Bi7Ta3O18 (space group P1) / r2SCAN meta-GGA / mean Bader charge (Bi) 1.97 e / mean Bader charge (Ta) 3.03 e / mean Bader charge (O) -1.27 e
Ni5Pt7 (space group C2) / r2SCAN meta-GGA / mean Bader charge (Ni) 0.42 e / mean Bader charge (Pt) -0.30 e
RbSrCdBr5 (space group C2/c) / r2SCAN+rVV10 / mean Bader charge (Rb) 0.87 e / mean Bader charge (Sr) 1.59 e / mean Bader charge (Cd) 1.04 e / mean Bader charge (Br) -0.70 e
TeClF3 (space group P4_1) / r2SCAN+rVV10 / mean Bader charge (Te) 2.57 e / mean Bader charge (Cl) -0.44 e / mean Bader charge (F) -0.71 e
Pb2UTeO8 (space group P2_1/c) / r2SCAN meta-GGA / mean Bader charge (Pb) 1.47 e / mean Bader charge (U) 3.05 e / mean Bader charge (Te) 3.41 e / mean Bader charge (O) -1.18 e
Nb3MoGa2C2 (space group P3m1) / r2SCAN meta-GGA / mean Bader charge (Nb) 1.27 e / mean Bader charge (Mo) 0.87 e / mean Bader charge (Ga) -0.58 e / mean Bader charge (C) -1.76 e
ordered CsI0.625Br0.375 (space group R-3m) / r2SCAN+rVV10 / mean Bader charge (Cs) 0.82 e / mean Bader charge (I) -0.81 e / mean Bader charge (Br) -0.84 e
Au5In4 (space group C2/m) / r2SCAN meta-GGA / mean Bader charge (Au) -0.52 e / mean Bader charge (In) 0.65 e
BaMgInGe2 (space group I-4m2) / r2SCAN meta-GGA / mean Bader charge (Ba) 1.24 e / mean Bader charge (Mg) 1.52 e / mean Bader charge (In) -0.15 e / mean Bader charge (Ge) -1.31 e
PbS (space group P63/m) / r2SCAN+rVV10 / mean Bader charge (Pb) 1.00 e / mean Bader charge (S) -1.00 e
SrZnGa2Al (space group I-4m2) / r2SCAN meta-GGA / mean Bader charge (Sr) 1.35 e / mean Bader charge (Zn) -0.18 e / mean Bader charge (Ga) -1.13 e / mean Bader charge (Al) 1.09 e
C14H12F2N4S2 (space group P-1) / r2SCAN+rVV10 / mean Bader charge (C) 0.37 e / mean Bader charge (H) 0.07 e / mean Bader charge (N) -1.28 e / mean Bader charge (S) 0.20 e / mean Bader charge (F) -0.68 e
La3Ni2Sn7 (space group Cmmm) / r2SCAN meta-GGA / mean Bader charge (La) 1.40 e / mean Bader charge (Ni) -0.57 e / mean Bader charge (Sn) -0.44 e
C8H14CdO12 (space group P-1) / r2SCAN+rVV10 / mean Bader charge (Cd) 1.44 e / mean Bader charge (H) 0.49 e / mean Bader charge (C) 0.83 e / mean Bader charge (O) -1.25 e
CuRh2O4 (space group Fd-3m) / r2SCAN+U / mean Bader charge (Cu) 0.92 e / mean Bader charge (Rh) 1.44 e / mean Bader charge (O) -0.95 e
half-Heusler LiGaSi / r2SCAN meta-GGA / mean Bader charge (Li) 0.86 e / mean Bader charge (Ga) -0.29 e / mean Bader charge (Si) -0.57 e